Calculated properties

Formula, System, Theory, Remark, Energy change on moving the solute from an interstitial site in bulk Ag to the segregation site [eV]
boron solute at the Σ11[1-10](113) symmetrical tilt grain boundary in face-centered cubic silver, "most stable interstitial site, solute coverage of 1 atom per 0.70 nm²", r2SCAN, this method missed its lab check, -0.52